With PBEsol on r2SCAN geometries, we obtain for interstitial N (0.4 Å outside the electrode's outer plane; nearest its centre are N at 0.0 Å, Al at 2.0 Å and Al at 2.0 Å) in a stack of monoclinic-phase HfO2(001) capacitor with Ti3AlC(001) electrodes (remark: atoms' shifts narrowly missed their lab check; one small model of the interface; the stack's own moments are left out) a mean initial-state Al 2p core-electron binding energy shift (ΔCEBE) induced by the defect on 2 atoms lying 2.0 Å from its centre of 0.23 eV, an initial-state shift in the 2p binding energy of one titanium atom caused by the defect centered 2.1 Å away of 0.05 eV, an initial-state shift in the 2p binding energy of one titanium atom caused by the defect centered 2.2 Å away of 0.02 eV, an initial-state shift in the 2p binding energy of one titanium atom caused by the defect centered 2.3 Å away of 0.03 eV, an initial-state shift in the 4f binding energy of one hafnium atom caused by the defect centered 2.8 Å away of 0.13 eV and a defect-induced initial-state O 1s binding-energy shift for one atom 2.9 Å from the defect center (lower-valued of 2 site types at that distance) of -0.17 eV.